Simulation summary

Q: What does PBEsol give for Li3ClI2 in Imm2?
A: The static relative permittivity is 5.2.

Q: What does PBEsol give for Ta4N3 in I4/mmm?
A: The resistivity ρ at 300 K is 24.9 μΩ-cm.

Task: estimate the DSH result for ScLu3S8 in P1.
Answer: calculated energy band gap 3.07 eV

Task: estimate the r2SCAN result for Ga2Al5P4Bi3 in R3m (remark: metallic, and in good metals electrons carry most of the heat; the lattice part leaves out scattering by electrons, so may be too high).
Answer: frequency of the lowest Γ-point optical mode (negative values denote imaginary frequencies) 26.53 1/cm, lattice thermal conductivity (κ_xx + κ_yy + κ_zz)/3 at 300 K 10.43 W m⁻¹ K⁻¹, in-plane (⊥ c) lattice thermal conductivity at 300 K 13.54 W m⁻¹ K⁻¹ and Tr(κ_L)/3 at 300 K with zero isotopic mass variance 10.48 W m⁻¹ K⁻¹